{"formula": "bare copper(111)", "case": "reaction HfI4 → HfI4* (between the inhibitors) at a full inhibitor layer of acetylacetone (enol) (bound by Hacac → C5H7O2* + ½ H2; 2.7 per nm²), 1.48 nm² of surface per supercell", "xc": "rev-vdW-DF2//r2SCAN+rVV10", "remark": "not checked against measurements; the inhibitors move aside, over an unknown barrier", "reaction energy from the separated reactants to the adsorbed products [eV]": -2.96}
{"formula": "amorphous SiOₓ with x = 1.5 (modelled as Si44O66)", "case": "reaction Si-Si + HF → Si-F + H-Si of one molecule with one Si-Si bond, at one 2.42 Å bond picked for a low transition state, with the attacked Si bonded to 2 O and 2 Si, and the leaving Si to 2 O and 2 Si at angles of 101°, 105° and 125° to the bond", "xc": "rev-vdW-DF2 on r2SCAN+rVV10 geometries", "remark": "the same calculation in r2SCAN+rVV10 missed its lab check on reaction energies; the glass is a bond-switching model", "ΔE_rxn (vs. free molecule + empty glass, negative = favourable) [eV]": -1.59}
{"formula": "step SiH₄* + Cl* → SiH₃* + HCl* on TaSi₂(101̄2) with Si termination", "xc": "rev-vdW-DF2", "remark": "not checked against measurements", "ΔE_rxn (species adsorbed separately) [eV]": 1.03}
{"formula": "SiClCH₃(a) → CH₃(a) + SiCl(a) on the molybdenum (110) surface", "xc": "optB88-vdW//rev-vdW-DF2", "remark": "not checked against measurements", "ΔE_rxn (species adsorbed separately) [eV]": -0.76}
{"formula": "H-terminated Si₀.₅Ge₀.₅(100)-(2×1) surface with one H per dimer atom", "case": "etch step H(g) → H (on its neighbour Ge), with the surface's Ge-Ge parted (the first reaction of H• near the Ge-Ge back bond of (*Ge)2(*SiH)GeH), periodic surface cell, 1.22 nm² in area", "xc": "rev-vdW-DF2//r2SCAN+rVV10", "remark": "not checked against measurements; one random arrangement of the alloy", "energy change from the separated reactants to the product [eV]": -1.17}
{"formula": "amorphous Al₂O₃ network", "case": "reaction Al-O + HF → Al-F + H-O of one molecule with one Al-O bond, single typical site: bond length 1.79 Å, Al under attack with 4 O neighbors, departing O with 3 Al neighbors and angles to the bond of 125° and 134°", "xc": "PBE0-D3(BJ) on r2SCAN+rVV10 geometries", "remark": "the same calculation in r2SCAN+rVV10 missed its lab check on reaction energies; a learned potential made the glass; other bonds change too; the search is unsure in glasses with a metal; the molecule falls apart with no barrier; the attacked bond doesn't fully break", "ΔE_rxn (vs. free molecule + empty glass, negative = favourable) [eV]": -0.84}
{"formula": "the reaction CH3NH* → CH3N* + H* on Si-terminated tetragonal MoSi2(112)", "xc": "RPBE//rev-vdW-DF2", "remark": "not checked against measurements", "ΔE_rxn (species adsorbed separately) [eV]": 0.15}
{"formula": "stepped Si(001)-2x1:Cl surface, SB steps, rebonded edge structure", "case": "reaction SiH2(g) + Cl* → SiH2Cl* (insertion in a surface bond) at a surface Si atom that is rebonded to a step, slab model with a 4.73 nm² lateral cell", "xc": "HSE06-D3(BJ)//r2SCAN+rVV10", "remark": "not checked against measurements; a structure isn't fully relaxed; other bonds change too; the product isn't quite the equation's", "energy change on going from the separated reactants to the product [eV]": -1.26}
{"formula": "CH₂NC(CH₂)N(ads) → CH₂CN(ads) + CH₂N(ads) on NiSi₂(111) with Si termination", "xc": "r2SCAN+rVV10//rev-vdW-DF2", "remark": "not checked against measurements", "ΔE_rxn (species adsorbed separately) [eV]": 0.53}
{"formula": "Ta(NH₂)F*-to-Ta(HF)(NH)* step on an ε-TaN(101̄1) slab terminated by N atoms", "xc": "rev-vdW-DF2", "remark": "this method puts whole depositions too far uphill", "ΔE_rxn (species adsorbed separately) [eV]": 2.13}
{"formula": "porous organosilicate glass (SiCOH) with two methyl groups to three Si (modelled as Si27C18O45H54)", "case": "reaction Si-O + HBr → Si-Br + H-O of one molecule with one Si-O bond, at one 1.62 Å bond picked as typical, with the attacked Si bonded to 3 O and 1 C, and the leaving O to 2 Si at an angle of 141° to the bond", "xc": "r2SCAN on r2SCAN+rVV10 geometries", "remark": "the same calculation in r2SCAN+rVV10 missed its lab check on reaction energies; the glass is a bond-switching model", "ΔE_rxn (vs. free molecule + empty glass, negative = favourable) [eV]": 0.60}
{"formula": "reaction Ru(Me-amd)2(CO)* → Ru(Me-amd)2* + CO* on Ru(10-11)", "case": "Me-amd: N,N'-dimethylacetamidinate", "xc": "rev-vdW-DF2", "remark": "this method puts whole depositions too far uphill", "ΔE_rxn (species adsorbed separately) [eV]": -0.59}